formula	symmetry	system	functional	remark	result
yttrium molybdenum oxide (Y3MoO6)	#148	vanadium replacing Mo (site 2 of 2), 1 out of 4	PBEsol	-	net spin moment of the cell 11 μB; largest spin moment on one atom 1.832 μB
rubidium mercury indium telluride (RbHg2InTe4)	#23	(010) slab, d_slab = 8.8 Å	r2SCAN	-	ionization energy 5.74 eV
Ni2SnSb	P-6m2	neutral Sb vacancy, 32-atom cell	PBEsol	-	density of states within about 0.4 eV of the Fermi level 0.525 states/eV per atom
Ti3Se3S2Te	#8	-	r2SCAN+D3(BJ)	-	density of states within about 0.4 eV of the Fermi level 0.331 states/eV per atom; energy of mixing from Ti3S5Te and Ti3Se5Te in the P31m structure -5.315 meV/atom
Ta16Cu2Au2Al3Ga	I422	-	PBEsol	-	density of states within about 0.4 eV of the Fermi level 0.688 states/eV per atom; energy of mixing from Ta8CuAuGa2 and Ta8CuAuAl2 in the P422 structure -5.180 meV/atom
SnGeSeTe(11-20) slab	#160	d_slab = 10.5 Å	HSE06@PBE	-	calculated smallest direct gap 1.032 eV
indium gallium aluminum antimonide (In3Ga4AlSb8)	#8	-	PBEsol	-	calculated gap between filled and empty levels 0.000 eV
Sr2Mn2OSe2F2	#139	Bi replacing Se (Bi_Se), 1 out of 8	r2SCAN	-	substitution energy 3.22 eV
strontium palladium silicide (SrPd2Si2)	#139	(100) slab, d_slab = 8.5 Å	HSE06	doubtful: it includes the strain energy of another functional's geometry	surface energy 1.04 J/m2
magnesium titanium nickel antimonide (MgTiNi2Sb2)	#122	Cu replacing Ni (Cu_Ni), 1 out of 8	r2SCAN	-	substitution energy 1.37 eV
gold indium antimonide (Au3InSb2)	#139	(110) slab, d_slab = 8.4 Å	PET-MAD-S 1.6 (machine-learned potential)	-	surface energy 0.35 J/m2
Ba-Sr-Mg-Ag compound BaSrMg5Ag5	#47	-	WC	-	volume 23.6 Å³/atom
tin cobalt germanide (SnCoGe)	#216	(110) slab, d_slab = 6.2 Å	r2SCAN+rVV10	-	surface energy 1.24 J/m2
RbK2H2F(110) slab	#139	d_slab = 5.6 Å	HSE06	-	distance between the film's outermost nuclei 2.944 Å; shortest distance between two atoms 2.762 Å
Ca4MgCdP2As2	#8	-	PET-MAD-S 1.6 (machine-learned potential)	-	volume 24.5 Å³/atom
Ag2TlAsS4	I222	-	r2SCAN	-	mean electron effective mass 1.09 m_e
ordered In0.75Al0.25P	#121	neutral vacant In site (Va_In) (site 2 of 2), vs. pure elements, 32 atoms/cell	HSE06	doubtful: it includes the strain energy of another functional's geometry	formation energy 5.04 eV
KMoPO5Cl	P4/nmm	(100) surface, 12.9 Å film	HISS	-	net magnetic moment 0.11 μB/atom
Ir-Co compound Ir4Co5	#139	-	optPBE-vdW	-	density of states within about 0.2 eV of the Fermi level 1.460 states/eV per atom; spin polarisation near the Fermi level -9.50 %; largest spin moment on one atom 1.361 μB
Ge6SnTe8	#148	2D form, thickness of 2 layers	N12	-	ionization energy 4.71 eV
NbSe2I2	-	sheet	vdW-DF-cx	-	calculated widest gap near the Fermi level 1.156 eV; calculated gap between filled and empty levels 1.156 eV
zirconium aluminum sulfide (Zr3AlS)	#63	Hf replacing Zr (Hf_Zr) (15-fold site), 1 out of 18	vdW-DF-cx	-	density of states within about 0.4 eV of the Fermi level 0.689 states/eV per atom
CrMn2Ni	Fm-3m	V substituting for Cr, 1 in 8	r2SCAN	doubtful	density of states within about 0.4 eV of the Fermi level 0.595 states/eV per atom; spin polarisation near the Fermi level 0.38 %; net spin moment of the cell 44.48 μB; largest spin moment on one atom 3.782 μB
rubidium sodium tantalum selenide (RbNa2TaSe4)	#121	-	r2SCAN+D3(BJ)	-	formation energy -1.22 eV/atom